First-principles data

1. alpha-Al2O3 (space group R-3c), Mn on Al's site, charge -1, 5 unpaired electrons: GGA-PBEsol d(Mn–O) for the 3 closest O atoms 1.97 Å, Mn–O stretching force constant for the 3 nearest O neighbors 8.5 eV/Å², Mn–O distance (4th to 6th nearest O atoms) 2.22 Å, k_stretch(Mn–O) for the 4th–6th nearest O 1.8 eV/Å²